Computed values

| formula | symmetry | case | functional | remark | result |
|---|---|---|---|---|---|
| ordered ZnTe0.8Se0.2 | R3m | - | r²SCAN | - | calculated band gap 1.16 eV |
| KCa2LaF8 | I4/mmm | - | r²SCAN | - | volume 15.1 Å³/atom |
| TlScSe2 | R-3m | - | r2SCAN+rVV10 | - | lattice thermal conductivity along a at 300 K by the Boltzmann equation in r2SCAN 1.95 W/(m K); lattice thermal conductivity along b at 300 K by the Boltzmann equation in r2SCAN 1.95 W/(m K); lattice thermal conductivity along c at 300 K by the Boltzmann equation in r2SCAN 1.34 W/(m K); free path beyond which half of the heat is carried at 300 K by the Boltzmann equation in r2SCAN 5.1 nm; mean lattice thermal conductivity with one isotope of each element at 300 K by the Boltzmann equation in r2SCAN 1.76 W/(m K); share of the heat-carrying phonons' scattering that is by four-phonon collisions at 300 K by the Boltzmann equation in r2SCAN 23.5 % |
| Ti5Ir3 | P4/mmm | - | r²SCAN | - | formation energy -0.81 eV/atom |
| La4Ge2As | I-42d | - | r²SCAN | - | density 6.33 g/cm³; energy above competing phases 12 meV/atom; cohesive energy 4.93 eV/atom; states at Fermi level 1.07 per eV per atom |
| (10-11)-oriented Sr2Pd3In surface | R-3m | - | r²SCAN | - | surface energy 0.76 J/m2 |
| Na2SO3 | P-3 | - | r²SCAN | - | magnetic moment 0.00 μB/atom |
| Cu3MgFe2O8 | C2/m | - | r2SCAN+U | - | largest atomic moment 3.70 μB; magnetisation 0.41 T; size of the spin polarisation at Fermi level 100 %; lead of parallel spins over the best other order -158 meV per magnetic atom |
| BaCu4As2 | R-3m | - | r2SCAN+rVV10 | - | magnetic moment 0.00 μB/atom |
| (112)-oriented LaHgSn2 surface | P4/mmm | - | r²SCAN | - | work function 3.49 eV |
| TlNi2SbO6 | R3 | - | r2SCAN+U | - | calculated band gap 1.06 eV |
| ordered Mg0.2Cd0.8Te0.2S0.8 | I-4 | wavelength: 670, thickness: 2500, diameter: 30, bias: 5, gap: HSE06, bands: semilocal | a photodiode's simulation (drift-diffusion, with HSE06's gap and AMSET on r2SCAN's bands) | for evenly absorbed light, since the calculation absorbs none | photodiode bandwidth 1.04 GHz; saturation current density 154.0 A/cm² |
| Ca3PbS4 | R-3m | - | DD-RSH-CAM with spin-orbit coupling | - | calculated band gap 3.05 eV |
| BiGeTe3 | P-31m | - | r2SCAN+rVV10 with the gap of HSE06, with independent particles | - | film's extinction coefficient k at 633 nm 1.08; film's refractive index n at 633 nm 4.95 |
| YMoB4 | Pbam | - | r²SCAN | - | magnetic moment 0.00 μB/atom |
| HgGaSbTe | Pmn21 | temperature: 300, grain: 20 | Boltzmann equation in r2SCAN+rVV10 | - | mean width of the phonons, as a share of their frequency, at 300 K by the Boltzmann equation in r2SCAN 2.76 %; share of the lattice thermal conductivity that is tunnelling between modes at 300 K by the Boltzmann equation in r2SCAN 5.69 % |